formula; space group; method; result
Fr4TlCl5; I4; r2SCAN+rVV10; "ab-plane effective electron mass 8.9 m_0; electron mass parallel to the c-axis 0.36 m_0"
LiMnVF6; P4_2nm; r2SCAN+U; "average Bader volume per Li atom 3.1 Å³; average Bader volume per Mn atom 9.9 Å³; average Bader volume per V atom 7.8 Å³; average Bader volume per F atom 14.0 Å³"
CuScSnS3; P21/m; r²SCAN; "E_hull 39 meV per atom; E_coh 4.46 eV atom⁻¹; ρ 4.46 g cm⁻³; formation energy with SOC -1.115 eV atom⁻¹"
SrAg2ZnIn; Imm2; r²SCAN; "volume-specific absorption cross-section σ_abs/V of a small sphere in H₂O (400–700 nm) 28 μm²/μm³; volume-specific absorption cross-section σ_abs/V of a small sphere in H₂O (700–1350 nm) 3.9 μm²/μm³"